rev-vdW-DF2 gives decomposition of adsorbed SiH3SiH2 to adsorbed SiH3 and adsorbed SiH2 on the Mo(321) surface (remark: not checked against measurements; an adsorbate has partly split) a reaction energy (each species adsorbed separately) of -1.20 eV.